crystal & symmetry & case & theory & remark & result \\
\hline
tetragonal Rh$_{4}$MnTi$_{5}$ & P4/mmm & (101) surface, 5.8 Å thick & DFT (r2SCAN) & - & surface energy 2.61 J/m2 \\
rhombohedral Ni$_{2}$TiHf & R$\bar{3}$m & - & DFT-PBEsol & - & elastic constant C13 111.5 GPa; elastic constant C33 169.5 GPa; elastic constant C44 48.11 GPa; Poisson's ratio (Hill average) 0.340; longitudinal speed of sound in a polycrystal 4.763 km/s; transverse speed of sound in a polycrystal 2.348 km/s \\
monoclinic AuRbSeS$_{2}$ & C2/c & (100) surface, 12.1 Å thick & sX-LDA & doubtful: the cells may differ in a second way, such as a distortion that only some of them made, so their differences needn't come from the stated change & ionization energy 5.54 eV \\
hexagonal RuO$_{3}$ & P6$_{3}$22 & (11$\bar{2}$0) surface, 7.1 Å thick & DFT-PBEsol & - & computed band gap 0.00 eV \\